amorphous SiO2 surface with an OH density of 4.1 nm⁻², reaction Ru(chd)(CO)3 → Ru(chd)(CO)2* + CO (Ru(chd)(CO)3 = tricarbonyl(1,3-cyclohexadiene)ruthenium) at a full inhibitor layer of trimethoxy(propyl)silane (bound by Si(nPr)(OMe)3 + H* → SiC5H13O2* + CH4O; 2.8 per nm²), less one molecule per cell,, surface cell area 1.45 nm²
functional: r2SCAN+rVV10
remark: not checked against measurements; one patch of a glass that a learned potential made; the separated products may be too high; the slab has a lower form
net reaction energy with reactants and products at infinite separation: 0.85 eV

low-density amorphous InGaZnO4 (5.53 g/cm³), O atom (of a hydroxyl; neighbours In at 2.12 Å (which has 6 O), In at 2.23 Å (5 O), In at 2.58 Å (5 O); H at 0.978 Å; 0.98 Å from the defect) at interstitial H (charge -1; as a hydroxyl; nearest metals Ga at 2.4 Å, In at 2.6 Å, In at 2.7 Å, Ga at 2.7 Å and Ga at 2.9 Å)
functional: DFT (r2SCAN)
remark: such values missed their lab check; a learned potential made the glass; metals trap two of the electrons, and in HSE06 such forms are almost never as stable as charge +1; the sign means little, as η is near 1
C_Q (e²qQ/h) of ¹⁷O: -4.95 MHz
η_Q: 0.93

AlN(10-10), with one F on each top Al and one H on each top N, after replacing 2.2 N per nm² by 3 F each, 0.93 nm² supercell
functional: r2SCAN+rVV10
remark: a rebuilt layer, which a real surface needn't reach
avg. Bader partial charge, added F on 2 Al: -0.92 e
average F–Al bond length of added F bonded to 2 Al: 1.842 Å

5-atom indium cluster on the (111) surface of silicon, each top Si atom capped by one H, lowest-energy 3D or upright configuration
functional: r2SCAN+rVV10
minimum intra-cluster In-In bond length: 2.83 Å
shortest adsorbate–H(surface) distance: 2.27 Å
Bader charge transfer from the cluster to the support (positive when the cluster loses electrons): 0.33 e
cluster net spin magnetic moment from Hirshfeld analysis: 0.9 Bohr magnetons
cluster–support adhesion energy, E_adh (gas-phase cluster fixed in the adsorbed geometry as reference, positive for binding): 0.89 eV

m-HfO2(001) with 7.6 bridging OH nm⁻², after F substitution of 5.7 OH nm⁻², 1.05 nm² supercell
functional: HSE06//r2SCAN+rVV10
E_HOMO of the slab (vs. vacuum level): -8.71 eV
absolute conduction band edge energy of the slab (vacuum scale): -2.75 eV

cyclic adsorbate cyclo[CH2CHCHCHCHCH] on an Ir(111) slab
functional: rev-vdW-DF2
remark: this method missed its lab check
energy of formation from CH4(g) and H2(g): 4.05 eV

bare ruthenium(0001), reaction HfCl4 → HfCl3* + Cl* at a full inhibitor layer of pivalic acid (bound by tBuCOOH → C5H9O2* + ½ H2; 3.8 per nm²), surface cell area 1.57 nm²
functional: rev-vdW-DF2//r2SCAN+rVV10
remark: not checked against measurements
reaction energy with the products still adsorbed, referenced to the separated reactants: -1.32 eV

Ni2Si [Pnma], free-standing 0.48 nm diameter [001] nanowire, 12 atoms per repeat, as Ni8Si4
functional: PBEsol on rescaled r2SCAN geometries
remark: not checked against measurements
per-atom excess energy E_exc vs. bulk (0 K): 1.372 eV per atom
surface excess energy based on nominal area at 0 K: 2.49 J m⁻²

bare Mo(110), reaction iPrOH → OiPr* + H* (by O-H scission; iPrOH = isopropanol), 1.12 nm² cell, gas at 10 Pa
functional: transition-state theory on r2SCAN+rVV10
remark: this method missed its lab check on sticking probabilities
Arrhenius activation energy at 250 °C, relative to the adsorbed state: 0.14 eV
log10(A / s⁻¹) for the reaction from the adsorbed state at 250 °C: 13.0
base-10 logarithm of the unimolecular rate constant from the adsorbed state in s⁻¹ at 250 °C: 11.6
log10 of the back-reaction rate constant in s⁻¹ at 250 °C: -4.9
log10 of the probability of reaction per gas-surface collision at 250 °C: 0.0

unsupported 6-cation-layer ZrO2 (100) slab cleaved from the monoclinic P21/c phase, ε_∥ = -1.5% (biaxial), no surface passivation
functional: r2SCAN+rVV10
remark: not checked against measurements
vertical distance from cation layer 1 to cation layer 2, counted from the surface and averaged over the upper and lower faces: 2.255 Å
vertical distance from cation layer 2 to cation layer 3, counted from the surface and averaged over the upper and lower faces: 2.829 Å
vertical distance from cation layer 3 to cation layer 4, counted from the surface and averaged over the upper and lower faces: 2.292 Å

In-Ga-Zn oxide (amorphous, 2:3:1 metal atomic ratio), O atom (of a hydroxyl; neighbours Ga at 1.85 Å (which has 4 O), In at 2.21 Å (6 O); H at 1.000 Å; 1.0 Å from the defect) at interstitial H (charge +1; as a hydroxyl; nearest metals Ga at 2.4 Å, In at 2.6 Å, In at 2.9 Å, Zn at 3.0 Å and Ga at 3.1 Å)
functional: LAK on r2SCAN geometries
remark: such values missed their lab check; a learned potential made the glass; includes a lasting rearrangement of the glass
C_Q (e²qQ/h) of ¹⁷O: 6.37 MHz
η_Q: 0.49

P42/nmc tetragonal ZrO2 containing 12.5% gallium and 12.5% tantalum on the metal sites, zero pressure, one Zr24Ga4Ta4O64 SQS
functional: DFT (LDA)
remark: not checked against measurements
computed band gap E_g (counting any defect levels): 3.56 eV

gas-phase ion-pair formation e⁻ + SbCl2(NHMe) → SbCl2⁻ + NHMe⁺ (rearranged) + e⁻
functional: PBE0-D3(BJ)//ωB97X-D3(BJ)
remark: not checked against measurements; a ground state's spin is unsure
0 K thermochemical limit for the reaction: 6.84 eV

alpha-alumina, O(i)–H(i), charge 0, spin 1/2, about C1 symmetry, nucleus: O with 4 Al at 1.83 to 2.04 Å, 3.81 Å from the atom with the most spin
functional: hybrid DFT (HSE06)
remark: this charge is never the stable one
p-projected spin magnetization within the atom's PAW sphere: 0.019 electrons

(10-14)-oriented CoCl2 surface, reaction Co* + 2 Cl* + 2 Hhfac(g) → Co vacancy + Co(hfac)2(g) + 2 HCl(g) at a top Co atom (originally bonded to 5 Cl), 1.49 nm² supercell
functional: rev-vdW-DF2//r2SCAN+rVV10
remark: r2SCAN+rVV10 missed its lab check on which materials etch; another spin state is close in energy
ΔE_rxn per atom removed (overall reaction): 1.51 eV

reaction TiCp(NH)Cl2* → TiCpNCl2* + H* on N/Ti-terminated TiN(100)
functional: rev-vdW-DF2
r(N···H) of the scissile bond in the transition structure: 1.44 Å
magnitude of the TS imaginary frequency with the slab atoms held fixed: 1097 cm^-1
total net Bader charge of the adsorbed species in the TS geometry: -0.82 e
zero-point energy correction to the forward activation energy: -0.14 eV

beta-Si3N4 [P63/m], Ge on Si's site next to a vacancy of N, on the N site with 3 Si neighbours at a mean 1.74 Å, net spin 0 μB at charge +1 and 1 μB at charge 0, in a metastable form at charge 0
functional: hybrid DFT (HSE06)
remark: such barriers missed their lab check, and real ones can be far lower
classical e⁻ capture barrier (CCD curve crossing, q_initial = +1): 0.81 eV
ΔE_b for e⁻ capture (Marcus), initial charge state +1: 0.65 eV
classical barrier for hole capture at charge state 0 (configuration-coordinate diagram): 2.40 eV
activation barrier for capture of a hole at charge 0, Marcus model: 2.05 eV

clean Au(100) surface after uptake of 11.9 Br atoms/nm², 1.34 nm² supercell
functional: r2SCAN+rVV10
remark: a rebuilt layer, which a real surface needn't reach
broken backbonds per supercell: 36

4H-silicon carbide, N(i) defect, 4H polytype, charge +2, spin 1/2, about Cs symmetry, nucleus: C with 4 Si at 1.84 to 1.90 Å, 2.73 Å from the atom with the most spin, mean of 2 alike
functional: DD-PBE0 on HSE06 geometries
isotropic ¹³C hyperfine coupling constant: 7.73 MHz
¹³C anisotropic hyperfine parameter b (A∥ = a + 2b): 2.92 MHz
site spin magnetisation (Voronoi-cell integration): 0.024 electrons

adsorbate-free anatase TiO2(101), ordered monolayer of the thiol C8H18S (R-SH → RS* + H*, R = octyl, H* on a surface anion), Γ = 5.17 molecules nm⁻², 2/cell
functional: BEEF-vdW on rev-vdW-DF2 geometries
remark: not checked against measurements; protons moved, so the layer isn't quite the equation's product
average reaction energy per adsorbate (uncoated surface and gas as reference, negative = favourable): -0.75 eV

the gas-phase dissociation GeH(OH)3 → Ge(OH)3 + H
functional: PBE0-D3(BJ)//ωB97X-D3(BJ)
remark: not checked against measurements
BDE(0 K): 3.36 eV